At the HSE06 level, In_Al near the a-Al₂O₃/a-InGaZnO₄ interface (a-Al₂O₃ side, 4.5 Å from interface 2, site with 5 O nearest neighbors) (remark: one site in one model; shallow levels aren't counted) shows a charge state stable throughout the band gap of amorphous InGaZnO₄ of 0.00 e.

At the HSE06 level, W on Ga's site near the interface of amorphous HfO2 on amorphous InGaZnO4 (1.4 Å into the amorphous InGaZnO4 from interface 1) (remark: one site in one model; shallow levels aren't counted; includes a wider rearrangement of the stack) shows a charge state stable throughout the band gap of amorphous InGaZnO₄ of 3 e.

At the HISS level, Si_Ga near the a-SiO₂/a-InGaZnO₄ interface (a-InGaZnO₄ side, 0.7 Å from interface 2, site with 4 O nearest neighbors) (remark: one site in one model; shallow levels aren't counted) shows a charge state stable throughout the band gap of amorphous InGaZnO₄ of 1 e.